Calculated properties

* Y3Ag3Ga8 (space group Immm), r2SCAN structure, axes a < b < c: DFT-PBEsol Sharvin conductance per unit area through the (111) plane 0.244 ×10¹⁵ S/m²
* hydrolysis of the Si–C bond in Si(OH)2F-CH2SiH3 (a cluster model of SiC or SiCO) by water in aqueous solution, associative mechanism, in pure water, 3 extra water molecules treated explicitly: PBE0-D3(BJ)/SMD//B3LYP-D4 (remark: this method missed its lab check) activation free energy at 25 °C (largest rise from the reactants or any earlier minimum) 165.7 kJ/mol, log10(k_Eyring/s⁻¹) per bond at 25 °C in pure water -16.2
* normal O site near the interface of an amorphous Al2O3 film on amorphous InGa3Zn2O8, 0.4 Å into the amorphous Al2O3 from interface 2, total charge +1, reaction: O-H → H on another O, sought towards the channel's middle: HISS (remark: one path at one site in one model; the start is hardly a minimum; not checked against measurements) activation barrier in the forward direction 0.02 eV, energy difference between final and initial states, E_f − E_i -0.94 eV
* Ti(CH3CH(CH3)O)2 adsorbed on Si-terminated C49-TiSi2(021) (axes a < c < b): rev-vdW-DF2 (remark: the surface itself rearranges) adsorbate net charge from Bader charge analysis 0.44 e, work function shift on adsorption at 1 adsorbate per 1.36 nm² -0.91 eV, top harmonic vibrational frequency of the adsorbed species 3020 cm⁻¹
* NH2/OH/NH-terminated amorphous Si2N2O (1.7, 3.4 and 3.4 groups/nm², respectively), reaction O-H* + SiH3Me → O-SiH2Me* + H2 (SiH3Me = methylsilane), in-plane cell area 1.18 nm², pressure of the gas 10 Pa: transition-state theory on r2SCAN+rVV10 (remark: this method missed its lab check on sticking probabilities; its edge-sharing tetrahedra may be unusually reactive; one patch of a glass that a learned potential made; the slab has a lower form) log10 of the net rate per site in s⁻¹ at 150 °C, ignoring competing reactions -10.6, log10 of the net rate per site in s⁻¹ at 250 °C, ignoring competing reactions -8.5, log10 of the net rate per site in s⁻¹ at 350 °C, ignoring competing reactions -7.0, log10 of the net rate per site in s⁻¹ at 450 °C, ignoring competing reactions -5.9
* the transition state for diffusion of O into the Rh(110) surface, 1.6 O atoms/nm², between its most stable site up to 2.15 Å deep and that 2.15 to 4.3 Å deep: rev-vdW-DF2 vertical position of O above the clean surface's outermost atoms -3.04 Å, nearest-neighbor O–Rh distance 1.93 Å, AIM atomic charge q_O -0.83 e
* adsorbate-free Si0.25Ge0.75(001)-(2×1) with its in-plane lattice constrained to that of Si (−3.0%), reaction AsH3(g) → AsH2* + H* (dissociative adsorption) at the two atoms of one dimer (bare Si and bare Si), 2.36 nm² surface cell: transition-state theory on HSE06-D3(BJ)//r2SCAN+rVV10 (remark: r2SCAN+rVV10 missed its lab check on barriers; one random arrangement of the alloy) log10 of the rate coefficient in s⁻¹ for crossing the barrier out of the adsorbed state at 300 °C 7.4, log10 of the rate coefficient in s⁻¹ for crossing the barrier out of the adsorbed state at 400 °C 8.1, log10 of the rate coefficient in s⁻¹ for crossing the barrier out of the adsorbed state at 500 °C 8.7
* otherwise hydrogen-covered (000-1) face of 4H-SiC with bilayer steps, reaction CH3* + H* → CH4(g) (recombinative desorption) at an atom of a step's edge and the lower terrace's nearest (Si-CH3 and C-H), 2.62 nm² surface cell: r2SCAN+rVV10 transition-state Bader charge of the reacting Si atom 2.80 e, transition-state Bader charge of the reacting H atom 0.23 e
* cyclo[CH2CH2CH2CH2CH] adsorbed on Cu(111): rev-vdW-DF2 adsorbate net charge from Bader charge analysis -0.19 e, work function shift on adsorption at 1 adsorbate per 0.9 nm² -0.56 eV, top harmonic vibrational frequency of the adsorbed species 2993 cm⁻¹
* (2×2)-O_fcc/Ir(111) at θ_O = 0.25, N atom (bonded to O of the surface) of reacted NF3 (split into NO (with O from the slab, with no bond to the surface) and 3 × F (on Ir)), surface coverage 0.98 nm⁻²: RPBE ΔSCF on r2SCAN+rVV10 geometries (remark: its lab check passed, but had no case like this; other products may be lower) nitrogen 1s electron binding energy below the Fermi level after calibration against a single experimental peak 400.52 eV
* MeCHO adsorbed on bare RuO2(110), coverage 0.85 per nm², intact: r2SCAN+rVV10 (remark: the slab's magnetism is unchecked; the slab's magnetism is probably much exaggerated) shortest adsorbate–surface O–Ru distance 1.92 Å, shortest adsorbate–surface C–O distance 1.45 Å, maximum adsorption-induced C–O bond length change 0.196 Å, largest change in d(C–C) from the free to the adsorbed molecule 0.016 Å, maximum adsorption-induced C–H bond length change -0.013 Å
* intermetallic NaAuSn (space group No. 62), r2SCAN cell and atomic positions, with c > a > b: LAK v_F (Fermi-surface average) 8.29 ×10⁵ m/s
* amorphous Si3N4, surface groups: 4.3 NH2/nm² + 4.3 NH/nm², (cyclopentadienyl)trimethoxohafnium adsorbed, 1.16 nm² supercell: transition-state theory on HSE06-D3(BJ)//r2SCAN+rVV10 (remark: not checked against measurements; one patch of a glass that a learned potential made; the slab has a lower form) molecular desorption activation energy from the local Arrhenius slope at 250 °C 1.23 eV, log10 of the rate constant for non-dissociative desorption in s⁻¹ at 150 °C 8.0, log10 of the rate constant for non-dissociative desorption in s⁻¹ at 250 °C 10.8, log10 of the rate constant for non-dissociative desorption in s⁻¹ at 350 °C 12.7
* layered hexagonal (held flat) Al0.75Sc0.25N with Hf on 8.33% of the cation sites and C on 8.33% of the anion sites, stress-free, one quasi-random Al32Sc12Hf4C4N44 cell: DFT (LDA) (remark: not checked against measurements) unit-cell dimension a 3.417 Å, c 4.287 Å
* aluminum-doped Hf0.5Zr0.5O2 in the polar Pca2_1 phase, Al on 6.25% of cation sites with compensating V_O on 1.56% of O sites, 0% biaxially strained (001) film, disorder represented by a single Hf15Zr15Al2O63 SQS, concerted polarization flip along the tetragonal pathway: r2SCAN+rVV10 (remark: the tetragonal structure is distorted) average displacement of the anions with respect to the cations 0.465 Å, effective anion charge averaged over the switching path -1.96 e
* gas-phase dissociative ionization e⁻ + TaCl4(NMe2) → TaCl3(NMe2) + Cl⁺ + 2 e⁻: B2GP-PLYP-D3(BJ)//ωB97X-D3(BJ) (remark: not checked against measurements) minimum energy thermochemically required for the reaction at 0 K 16.78 eV
* a-In-Ga-O (cation ratio In:Ga = 1:1), Ga atom (neighbours O at 1.83, 1.86 and 1.89 Å; H at 1.58 Å; nearest metal Ga at 2.90 Å; 1.58 Å from the defect) at an O vacancy holding two H (charge +2; as one H on metal and a hydroxyl; the missing O was bonded to 1 In and 2 Ga; nearest metals Ga at 1.6 Å, In at 2.1 Å, Ga at 2.7 Å, Ga at 3.0 Å and In at 3.2 Å): LAK on r2SCAN geometries (remark: such values missed their lab check; a learned potential made the glass; the sign means little, as η is near 1) ⁷¹Ga NMR quadrupolar coupling parameter C_Q -14.0 MHz, η_Q 0.90
* Ru(0001), with a quarter layer of O in hcp hollows (2×2), C atom (in C6H5S; bonded to 2 C and S, and to Ru of the surface) of reacted PhSH (split into C6H5S (on O and Ru) and H (on Ru)), coverage 0.99 per nm²: r2SCAN on r2SCAN+rVV10 geometries (remark: other products may be lower) ground-state Bader charge of C -0.19 e, Bader charge on C in the core-hole state, including the charge of the hole -1.15 e, core-hole-induced increase in the adsorbate's Bader electron count (overestimates CT) 0.92
* carbon–zinc neutral-atom pair in isolation, minimum-energy electronic state among those found: scalar-relativistic r2SCAN highest occupied orbital eigenvalue ε_H at 0.9 Å -5.43 eV, highest occupied orbital eigenvalue ε_H at 1 Å -5.84 eV, highest occupied orbital eigenvalue ε_H at 1.1 Å -5.93 eV, highest occupied orbital eigenvalue ε_H at 1.2 Å -5.99 eV, highest occupied orbital eigenvalue ε_H at 1.3 Å -6.03 eV, highest occupied orbital eigenvalue ε_H at 1.4 Å -6.07 eV
* gaseous zinc dichloride (ZnCl2), Cl atom (bonded to Zn; one of 2 alike), single molecule in vacuum: PBEsol ΔSCF on r2SCAN+rVV10 geometries (remark: its lab check passed, but lacked some of these elements) Cl 2p3/2 BE (vs. E_vac, one-point calibration to experiment) 206.15 eV, Cl 2p3/2 BE shift (reference: Cl attached to H in HCl vapor) -1.24 eV
* second transition state in the aqueous cleavage of the Ge-Ge bond of GeF3-GeH3 (a cluster model of germanium) by OH⁻, 3 further explicit waters, etchant at 1 mol/L, associative path; at this point: Ge-O forms, Ge-Ge breaks and H transfer: ωB97M-V/SMD//B3LYP-D4 Wiberg bond index of the Ge–Ge bond to the leaving group 0.10, IAO atomic charge at the Ge centre 1.84 e, IAO atomic charge on the departing Ge atom -0.34 e, WBI of the forming Ge–O bond 0.51
* polar orthorhombic (Pca21) Hf0.5Zr0.5O2 with Ca on 6.25% of the cation sites and W on 6.25% of the cation sites, stress-free, one quasi-random Hf14Zr14Ca2W2O64 cell, single domain, axis 1 the long one and 3 along the polarization as counted from fluorite: DFT-HSE06 (remark: not checked against measurements) d33 -1.8 pm/V, d31 -7.4 pm/V, d32 -1.8 pm/V, d15 -5.2 pm/V, d24 6.6 pm/V, piezoelectric strain coefficient d33,f of a laterally clamped film, along c -4.06 pm/V
* alpha-quartz SiO2 (space group P3221), Cd on Si's site, charge -2, atom: O with 1 Si at 1.56 Å and 1 Cd at 2.12 Å, 2.1 Å from the defect: r2SCAN ΔSCF (remark: such values missed their lab check) change in oxygen 1s binding energy from its perfect-crystal value -4.36 eV, initial-state term of ΔE_B(O 1s) (defective minus perfect crystal) -3.72 eV, final-state contribution to the O 1s core-level shift relative to the perfect crystal -0.64 eV
* gas-phase reaction BH3(NH2Me) → BH3 + MeNH2: a collision-limit estimate on PBE0-D3(BJ) (remark: not checked against measurements) upper-bound log10 k(p→∞) at 200 °C, with k in s⁻¹ 1.1, upper-bound log10 k(p→∞) at 300 °C, with k in s⁻¹ 4.0, upper-bound log10 k(p→∞) at 400 °C, with k in s⁻¹ 6.0